Computed values

r2SCAN with spin–orbit coupling gives free carriers (electrons) in lanthanum oxysulphate (C2/c) a Seebeck coefficient at 600 K (doping 1e+18 per cm³) of -717 μV/K, a Seebeck coefficient at 600 K (doping 1e+19 per cm³) of -520 μV/K, a Seebeck coefficient at 600 K (doping 1e+20 per cm³) of -326 μV/K and a Seebeck coefficient at 600 K (doping 1e+21 per cm³) of -159 μV/K.

r2SCAN with spin–orbit coupling gives p-type transport in CaO$_{4}$Rh$_{2}$ (Fd$\bar{3}$m) (remark: The undoped crystal's own electrons and holes change the coefficient by 10 μV/K or more up to 10¹⁸ per cm³ at 900 K, and the second set's often at heavier doping and lower temperature too. Those values hang on the gap, and on giving electrons and holes the same relaxation time. r2SCAN usually makes a gap too narrow. HSE06 gives these bands a gap of 3.12 eV) a Seebeck coefficient at 600 K (doping 1e+18 per cm³) of 801 μV/K, a Seebeck coefficient at 600 K (doping 1e+19 per cm³) of 602 μV/K, a Seebeck coefficient at 600 K (doping 1e+20 per cm³) of 404 μV/K and a Seebeck coefficient at 600 K (doping 1e+21 per cm³) of 207 μV/K.

r2SCAN with spin–orbit coupling predicts that free carriers (electrons) in cubic indium zinc sulfide has a Seebeck coefficient at 600 K (doping 1e+18 per cm³) of -382 μV/K, a Seebeck coefficient at 600 K (doping 1e+19 per cm³) of -213 μV/K and a Seebeck coefficient at 600 K (doping 1e+20 per cm³) of -144 μV/K.

HSE06 with spin–orbit coupling predicts that holes in Pb6Se5 (C2/m) has a Seebeck coefficient at 600 K (doping 1e+18 per cm³) of -14 μV/K, a Seebeck coefficient at 600 K (doping 1e+19 per cm³) of -13 μV/K, a Seebeck coefficient at 600 K (doping 1e+20 per cm³) of -1 μV/K and a Seebeck coefficient at 600 K (doping 1e+21 per cm³) of 40 μV/K.

HSE06 with spin–orbit coupling predicts that electrons in BiGaO3 (P4mm) has a Seebeck coefficient at 600 K (doping 1e+18 per cm³) of -463 μV/K, a Seebeck coefficient at 600 K (doping 1e+19 per cm³) of -268 μV/K and a Seebeck coefficient at 600 K (doping 1e+20 per cm³) of -103 μV/K.

HSE06 with spin–orbit coupling predicts that p-type transport in Ag$_{3}$NO$_{3}$Se (R3c) has a Seebeck coefficient at 600 K (doping 1e+18 per cm³) of 762 μV/K, a Seebeck coefficient at 600 K (doping 1e+19 per cm³) of 564 μV/K, a Seebeck coefficient at 600 K (doping 1e+20 per cm³) of 366 μV/K and a Seebeck coefficient at 600 K (doping 1e+21 per cm³) of 171 μV/K.

HSE06 with spin–orbit coupling predicts that electrons in Sr3Ge2N2 (P21/m) has a Seebeck coefficient at 600 K (doping 1e+18 per cm³) of -5 μV/K, a Seebeck coefficient at 600 K (doping 1e+19 per cm³) of -5 μV/K, a Seebeck coefficient at 600 K (doping 1e+20 per cm³) of -5 μV/K and a Seebeck coefficient at 600 K (doping 1e+21 per cm³) of -3 μV/K.

r2SCAN with spin–orbit coupling predicts that p-type transport in HfMg$_{2}$O$_{4}$ (C2/m) has a Seebeck coefficient at 600 K (doping 1e+18 per cm³) of 686 μV/K, a Seebeck coefficient at 600 K (doping 1e+19 per cm³) of 489 μV/K, a Seebeck coefficient at 600 K (doping 1e+20 per cm³) of 298 μV/K and a Seebeck coefficient at 600 K (doping 1e+21 per cm³) of 155 μV/K.

HSE06 with spin–orbit coupling gives p-type transport in CuLaO$_{8}$W$_{2}$ (P$\bar{1}$) a Seebeck coefficient at 600 K (doping 1e+18 per cm³) of 742 μV/K, a Seebeck coefficient at 600 K (doping 1e+19 per cm³) of 544 μV/K, a Seebeck coefficient at 600 K (doping 1e+20 per cm³) of 346 μV/K and a Seebeck coefficient at 600 K (doping 1e+21 per cm³) of 151 μV/K.

HSE06 with spin–orbit coupling gives p-type transport in F$_{2}$O$_{6}$P$_{2}$Te (P$\bar{3}$) a Seebeck coefficient at 600 K (doping 1e+18 per cm³) of 729 μV/K, a Seebeck coefficient at 600 K (doping 1e+19 per cm³) of 531 μV/K, a Seebeck coefficient at 600 K (doping 1e+20 per cm³) of 334 μV/K and a Seebeck coefficient at 600 K (doping 1e+21 per cm³) of 151 μV/K.

r2SCAN with spin–orbit coupling gives holes in SrZrGe2O7 (C2) a Seebeck coefficient at 600 K (doping 1e+18 per cm³) of 782 μV/K, a Seebeck coefficient at 600 K (doping 1e+19 per cm³) of 583 μV/K, a Seebeck coefficient at 600 K (doping 1e+20 per cm³) of 386 μV/K and a Seebeck coefficient at 600 K (doping 1e+21 per cm³) of 196 μV/K.

r2SCAN with spin–orbit coupling gives p-type transport in vanadia (C2/m) a Seebeck coefficient at 600 K (doping 1e+18 per cm³) of 804 μV/K, a Seebeck coefficient at 600 K (doping 1e+19 per cm³) of 606 μV/K, a Seebeck coefficient at 600 K (doping 1e+20 per cm³) of 408 μV/K and a Seebeck coefficient at 600 K (doping 1e+21 per cm³) of 212 μV/K.

HSE06 with spin–orbit coupling predicts that holes in KH3PO3F (P21/c) (remark: The holes are so heavy that they may hop rather than move in bands, which the calculation assumes) has a Seebeck coefficient at 600 K (doping 1e+18 per cm³) of 774 μV/K, a Seebeck coefficient at 600 K (doping 1e+19 per cm³) of 575 μV/K, a Seebeck coefficient at 600 K (doping 1e+20 per cm³) of 376 μV/K and a Seebeck coefficient at 600 K (doping 1e+21 per cm³) of 171 μV/K.

HSE06 with spin–orbit coupling gives p-type transport in molybdic oxide (Pnma) a Seebeck coefficient at 600 K (doping 1e+18 per cm³) of 815 μV/K, a Seebeck coefficient at 600 K (doping 1e+19 per cm³) of 617 μV/K, a Seebeck coefficient at 600 K (doping 1e+20 per cm³) of 419 μV/K and a Seebeck coefficient at 600 K (doping 1e+21 per cm³) of 224 μV/K.

HSE06 gives electrons in Nd2Pt2O7 (Fd-3m) a Seebeck coefficient at 600 K (doping 1e+18 per cm³) of -631 μV/K, a Seebeck coefficient at 600 K (doping 1e+19 per cm³) of -433 μV/K, a Seebeck coefficient at 600 K (doping 1e+20 per cm³) of -240 μV/K and a Seebeck coefficient at 600 K (doping 1e+21 per cm³) of -83 μV/K.

r2SCAN with spin–orbit coupling predicts that electrons in Ag2ZnSiSe4 (I-4) has a Seebeck coefficient at 600 K (doping 1e+18 per cm³) of -337 μV/K, a Seebeck coefficient at 600 K (doping 1e+19 per cm³) of -157 μV/K and a Seebeck coefficient at 600 K (doping 1e+20 per cm³) of -49 μV/K.